{"compound": "amorphous InGaZnO4 (a-InGaZnO4)", "system": "O atom (bonded to 2 In and 1 Zn; 3.20 Å from the defect) at an O vacancy (charge +2; the missing O was bonded to 2 In, 1 Ga and 1 Zn; nearest metals Zn at 2.5 Å, In at 2.5 Å, Ga at 2.7 Å, In at 2.8 Å and Zn at 3.1 Å)", "method": "LAK on r2SCAN geometries", "remark": "such values missed their lab check; a learned potential made the glass", "electric quadrupole coupling constant C_Q of the O-17 nucleus [MHz]": 5.07}